* AlIn2Ga2As5 (space group Cm): HISS mean atomic volume 25 Å³ per atom
* Ti₂N₂O (space group Cmc2₁): r²SCAN mean atomic volume 16 Å³ per atom
* PNO (space group P3₂): r²SCAN mean atomic volume 11 Å³ per atom
* NbW3CN3 (space group P3m1): PET-OMat-S (machine-learned potential) second-order elastic constant C44 114.8 GPa, ν (Hill average) 0.295, polycrystalline longitudinal sound velocity 6.422 km/s, polycrystalline shear wave velocity 3.462 km/s, Debye temperature from elastic wave velocities 523.0 K
* HfTaPt10 (space group C2/m), -2% biaxial strain in the (001) plane: r²SCAN mean density of states in a window of roughly ±0.4 eV centred on EF 0.691 states/eV per atom, average in-plane stress (tensile positive) -6.484 GPa
* CrRbTeS (space group Cm): HSE12 (remark: doubtful) mh* (harmonic average over directions) 0.551 m₀
* B₂NP (space group Pmn2₁): optPBE-vdW mean atomic volume 9 Å³ per atom
* P₂SSe₂ (space group C2/m): LDA mean atomic volume 20 Å³ per atom
* Ca₂PoTe (space group P4/mmm): r²SCAN crystal density 5.134 g cm⁻³, average distance from each atom to its closest neighbor 3.230 Å, avg. distance from Po to its 6 NNs 3.230 Å, avg. distance from Te to its 6 NNs 3.230 Å
* Al2Si (space group P4/nmm): GGA-PBEsol (remark: without LO-TO splitting) highest-frequency Γ mode without LO–TO splitting 363 cm-1
* K₃RbI₄Br₂Cl₂ (space group P1): r²SCAN static dielectric constant 8
* Nb₂PdS₄Te₂ (space group C2/m): rVV10 bulk modulus 38 GPa